First-principles data

Within r2SCAN, Ag2NiCr2S6 (#12) is found to have a ∂E_g/∂p of 33.9 meV/GPa, a calculated bandgap volume deformation potential α_V of -1.17 eV, a calculated hydrostatic deformation potential of the lowest direct gap (dE/d ln V) of -0.25 eV, a d ln μ/d ln V of the magnetic moment μ of 0.12 and a bulk modulus −V(∂P/∂V) of 34.4 GPa.
Within r2SCAN, YMnRuSi2 (#119) is found to have a DOS at E_F of 0.26 per eV per atom.
potassium lutetium double molybdate (#164) was studied in r2SCAN shifted to the HSE06 gap, where its photon energy hν at the 1 per micron onset of direct absorption equals 5.60 eV, its calculated offset of the absorption onset above the band gap equals 0.03 eV, its photon energy hν at the 10 per micron onset of direct absorption equals 5.67 eV, its direct absorption coefficient at 589 nm equals 0.00 per μm and its ideal solar cell efficiency η (thickness L = 0.5 μm, direct absorption) equals 0.0 %.
CeYBr5 (#11) was studied in r2SCAN+rVV10 shifted to the HSE06 gap, where its index of refraction at 41° to the a-axis for a wavelength of 589 nm equals 2.16, its n(589 nm) at 34° from c equals 2.18 and its real part of the refractive index at 589 nm with the electric field 31° off the b axis equals 2.50.